Simulation summary

Q: What does DD-r2SCANH give for KSc2BiO6 (R3) (at 8 GPa)?
A: The calculated direct gap E_g,dir is 3.700 eV.

Experiment gives CdS (P63mc) a band gap of 2.5 eV (wurtzite).
Q: What does HISS+SOC give for hexagonal cadmium(II) sulfide?
A: The calculated direct gap E_g,dir is 2.676 eV.

Q: What does HSE06 give for CdHgZn2S4 (Cm)?
A: The calculated direct gap E_g,dir is 1.996 eV.

Task: estimate the M06-SX result for germanium(IV) nitride (Ge3N4) (I-43d).
Answer: calculated direct gap E_g,dir 4.071 eV

Task: estimate the DSH result for ScInAl2N4 (P-4m2) (+2.4% biaxial strain in the (100) plane).
Answer: calculated direct gap E_g,dir 3.107 eV

Q: What does HSE06 give for Ag2InAlS2Se2 (P1)?
A: The calculated direct gap E_g,dir is 1.905 eV.

Task: estimate the HISS result for LaAgO2 (P63/mmc).
Answer: calculated direct gap E_g,dir 4.716 eV

Task: estimate the MS-PBEl result for CsBaSbBr6 (P312).
Answer: calculated direct gap E_g,dir 3.381 eV